compound, space group, system, method, remark, result
adsorbed CH2CH2I on Ru(0001) with preadsorbed I at 4.9 atoms/nm², -, 1.02 nm² cell, rev-vdW-DF2, this method missed its lab check on clean surfaces; an adsorbed state may be short-lived, "energy of formation from CH4(g), HI(g) and H2(g) 1.36 eV"
dimerized Si0.5Ge0.5(100)-(2×1) with all dimer atoms singly capped by chlorine, -, "etch step (*Si)GeCl3 + *Ge-Cl → *Si + *Ge + GeCl4(g) (GeCl4 leaving, with a neighbour's Cl; once the site has reacted with 2 Cl2), at the Ge that starts bonded to Cl at 2.18, Cl at 2.18, Cl at 2.19, Cl at 2.78 and Si at 2.53 Å, whose 2.53 Å bond breaks, 1.22 nm² cell", HSE06-D3(BJ)//r²SCAN+rVV10, r2SCAN+rVV10 missed its lab check on barriers; a higher saddle may lie on the way; includes the strain of a crowded layer; may include the relief of strain in an etched pit; one random arrangement of the alloy; the saddle covers only a later part of the step; the saddle covers only part of the step, "Ea,rev (from adsorbed products) 0.83 eV"
amorphous Ga-Zn oxide (Ga:Zn = 5:1), -, "Ga atom (with a share of the trapped electrons; neighbours O at 1.94, 1.96 and 1.98 Å; nearest metal Ga at 2.87 Å; 1.65 Å from the defect) at an O vacancy (charge 0; the missing O was bonded to 3 Ga; nearest metals Ga at 1.6 Å, Ga at 1.7 Å, Ga at 2.1 Å, Zn at 2.8 Å and Ga at 3.0 Å)", r²SCAN ΔSCF, not checked against measurements; a learned potential made the glass, Ga 2p core-level binding energy shift relative to the Ga average in the defect-free film -0.78 eV
tetragonal SiO2 (silicon dioxide), P4_12_12, "α-cristobalite structure, in shear on (011) along [100], other stresses relaxed", DFT-PBEsol, not checked against measurements; in r2SCAN an instability sets in before the peak, engineering shear strain at peak shear stress 50.7 %
monoclinic hafnium dioxide, -, "Cu in an interstitial position neighboring a Sn dopant on a Hf site, charge 0, spin 1/2, about C1 symmetry, nucleus: Cu with 3 O at 1.97 to 2.03 Å, 1 Sn at 2.45 Å and 2 Hf at 2.75 Å, part of the defect, 2.45 Å from the atom with the most spin", DD-PBE0 on HSE06 geometries, "transition-metal guests' couplings missed their lab check; this charge is never the stable one; the orbital term is left out, and may be large", dipolar ⁶³Cu hyperfine coupling A_dip (A∥ = A_iso + 2A_dip) 32.9 MHz
"In-Ga-Zn oxide (amorphous, 1:3:2 metal atomic ratio)", -, "O atom (bonded to 2 In, 1 Ga and 1 Zn; 3.37 Å from the defect) at an O vacancy (charge +2; the missing O was bonded to 2 Ga; nearest metals Ga at 1.6 Å, Ga at 2.7 Å, Zn at 2.8 Å, Ga at 3.1 Å and In at 3.5 Å)", DFT (r2SCAN), such values missed their lab check; a learned potential made the glass; includes a lasting rearrangement of the glass, ¹⁷O quadrupole coupling C_Q (eQV_zz/h) -3.83 MHz; quadrupole asymmetry parameter η 0.51
tetragonal ordered Ga0.5Al0.5Sb, P-4m2, "Sc dopant on an Al site, an ordered alloy, with the pure elements as reservoirs", hybrid DFT (HSE06), a hybrid suits this metal reservoir poorly; not checked against measurements, defect formation energy with EF halfway between the VBM and CBM -0.11 eV; lowest-formation-energy charge state at midgap 0.00 e; defect formation energy of the 0 charge state for EF at the valence band edge -0.11 eV
"In-Ga-Zn oxide (amorphous, 2:1:1 metal atomic ratio)", -, "O atom (neighbours Ga at 1.82 Å (which has 4 O), In at 2.07 Å (5 O), In at 2.17 Å (5 O)), defect-free, quenched sample 5, 1 eV broadening, energy scale calibrated to ZnO's measured peak", r²SCAN with half a core hole, such values missed their lab check; a learned potential made the glass, "oxygen K-edge XAS onset (0.25 Mb cross-section threshold) 531.98 eV; spectral centroid Ec of the oxygen K-edge absorption in the range 528 to 548 eV 538.85 eV; O K-edge XANES peak energy (peak 1 of 2) 536.6 eV; E_peak (O K-edge XAS, 2nd of 2 peaks) 546.5 eV"
"SiH2Cl2* → SiHCl2* + H* on Cl-precovered, Si-terminated NiSi2(111) (8.7 Cl/nm²)", -, 1.15 nm² cell, optB88-vdW//rev-vdW-DF2, the same calculation in rev-vdW-DF2 missed its lab check on clean surfaces' barriers; the surface itself rearranges, barrier height from the adsorbed reactant to the transition state 2.01 eV; saddle-point energy with respect to the gaseous reactant 1.65 eV
amorphous ternary oxide containing gallium and zinc in a mole ratio of 1 to 2, -, "Zn atom (neighbours O at 1.91, 2.00 and 2.09 Å; nearest metal Zn at 2.61 Å; 2.27 Å from the defect) at an O vacancy holding one H (charge 0; as H on metal; the missing O was bonded to 1 Ga and 3 Zn; nearest metals Ga at 2.0 Å, Zn at 2.0 Å, Zn at 2.3 Å, Zn at 2.4 Å and Ga at 3.6 Å)", LAK on r²SCAN geometries, a learned potential made the glass; this form is never the stable one in HSE06, l = 0 component of the spin population in the atom's PAW augmentation sphere 0.071 electrons; p-orbital spin population in the atom's PAW sphere 0.068 electrons; d contribution to the atomic spin moment inside the PAW sphere 0.008 electrons
*CH3CHCH2 → *CH3CHCH + *H over Ir(100), -, -, r²SCAN+rVV10//rev-vdW-DF2, not checked against measurements, ΔE_rxn (species adsorbed separately) -0.47 eV
an adatom of Br on free-standing monolayer 2H-MoTe2, -, -, dielectric-dependent range-separated hybrid r²SCAN, such values missed their lab check, (+/0) CTL above the VBM 0.42 eV; (+/0) CTL below the CBM 1.49 eV; defect level ε(+1/0) with respect to the vacuum level -4.98 eV; (0/-) CTL above the VBM 0.85 eV; (0/-) CTL below the CBM 1.05 eV; defect level ε(0/-1) with respect to the vacuum level -4.55 eV
tetragonal NbAl3 (niobium trialuminide), I4/mmm, "Ni impurity, rich limits set by the pure elements or spontaneous vacancies, ignoring other compounds", DFT (r2SCAN), this method missed its lab check, "activation energy for Al-vacancy-mediated diffusion at equilibrium under Nb-rich conditions, referenced to the most stable site 3.74 eV; Q (V_Al mechanism, equilibrium, Al-rich, from the most stable site) 5.27 eV"
tetragonal ordered AlSb0.5As0.5, P-4m2, "Cu dopant on an Al site, an ordered alloy, in the growth that favours it most, with chemical potentials relative to the elements of -0.11 eV for Cu and -0.48 eV for Al", r²SCAN+rVV10 with HSE06 band edges, not checked against measurements, defect formation energy of the -2 charge state for EF at the valence band edge 3.29 eV
bare wurtzite ZnO(10-10), -, "ordered monolayer of the amine C10H6F17N (R-NH2 → RNH2*, R = 1H,1H,2H,2H-perfluorodecyl), 2.98 molecules per nm², 1 per cell", rev-vdW-DF2, this kind of calculation missed its lab check, "monolayer thickness d between the uppermost atoms of the uncoated substrate and of the molecules, neglecting H 11.8 angstrom"
Si diffusion along the Σ3 (110) twist grain boundary in bcc Mo, -, -, RPBE, the same calculation in r2SCAN missed its lab check, "activation energy Q for diffusion parallel to [1-12], incl. any defect formation 3.42 eV; activation energy Q for diffusion parallel to [1-1-1], incl. any defect formation 3.42 eV; change in diffusion activation energy from bulk to boundary (direction of lowest activation energy) -0.36 eV; activation energy of the triple product sδD_gb minus that of bulk diffusion (easiest direction) -0.49 eV"
reaction CH3C(CH2)CH2* → tmm* + H* on Al-terminated NiAl(100), -, tmm: trimethylenemethane, RPBE//rev-vdW-DF2, not checked against measurements, ΔE_rxn (species adsorbed separately) -0.55 eV
rutile TiO2, P42/mnm, "Al on Ti's site next to F on O's site, charge +1, spin 1/2, about C1 symmetry, nucleus: Ti with 6 O at 1.86 to 2.16 Å, 2.16 Å from the atom with the most spin", r²SCAN on HSE06 geometries, in a test radical the isotropic part was over 25% off the all-electron value, ⁴⁷Ti isotropic hyperfine coupling constant 3.95 MHz; A_dip(⁴⁷Ti) (A∥ = A_iso + 2A_dip) -0.21 MHz
interstitial hydrogen under the surface of ferromagnetic cobalt(0001), -, "2.1 H atoms/nm², most stable site 2.15 to 4.3 Å deep", BEEF-vdW on rescaled rev-vdW-DF2 geometries, -, hydrogen absorption energy E_abs referenced to gas-phase 1/2 H2 (negative values are exothermic) 0.33 eV
RuSi, Pm-3m, "dissolved Sb, rich limits set by the pure elements or spontaneous vacancies, ignoring other compounds", optB86b-vdW on r²SCAN geometries, the same calculation in r2SCAN missed its lab check, "activation energy for Si-vacancy-mediated diffusion at equilibrium under Ru-rich conditions, referenced to the most stable site 2.06 eV; Q (V_Si mechanism, equilibrium, Si-rich, from the most stable site) 2.66 eV"
periclase (magnesia), -, "O self-interstitial, net spin 1 μB at charge -1 and 0 μB at charge -2", DD-r²SCAN, one charge is never the lowest (negative U), total mass-weighted distortion ΔQ (-1/-2) 4.98 amu^½ Å; maximum atomic displacement between charge states -1 and -2 0.87 angstrom
reaction Ti(C6H6)2(g) + 4 SiH2I2(g) → TiSi2(s) + 2 C6H6(g) + 2 SiHI3(g) + 2 H2(g) + 2 HI(g), -, -, r²SCAN+rVV10//rev-vdW-DF2, "this method missed its lab check, putting depositions too far uphill", reaction energy (electronic) -0.40 eV; ΔG at 200 °C with each gas at 1 bar -2.05 eV; ΔG at 300 °C with each gas at 1 bar -2.37 eV; ΔG at 400 °C with each gas at 1 bar -2.69 eV
amorphous ternary oxide containing indium and gallium in a mole ratio of 1 to 2, -, "O atom (of a hydroxyl; neighbours Ga at 1.91 Å (which has 5 O), Ga at 2.07 Å (5 O), In at 2.31 Å (6 O); H at 1.003 Å; 1.0 Å from the defect) at interstitial H (charge +1; as a hydroxyl; nearest metals Ga at 2.3 Å, Ga at 2.5 Å, Ga at 2.6 Å, In at 2.8 Å and In at 2.9 Å), 1 eV broadening, energy scale calibrated to ZnO's measured peak", LAK with a full core hole on r²SCAN geometries, such values missed their lab check; a learned potential made the glass, "oxygen K-edge XAS onset (0.25 Mb cross-section threshold) 534.65 eV; spectral centroid Ec of the oxygen K-edge absorption in the range 528 to 548 eV 539.82 eV; O K-edge XANES peak energy (peak 1 of 2) 538.2 eV; E_peak (O K-edge XAS, 2nd of 2 peaks) 540.0 eV"
amorphous GeO2 network, -, "reaction Ge-O + NH3 → Ge-NH2 + H-O of one molecule with one Ge-O bond, at the bond with the lowest transition state found", r²SCAN on r²SCAN+rVV10 geometries, "barely checked against measurements; a learned potential made the glass; probably about 0.2 eV too low, to judge by coupled cluster on molecules; not counting bonds whose product is barely a minimum", barrier to reaction from the molecule's energetically most favourable state beside the bond 0.62 eV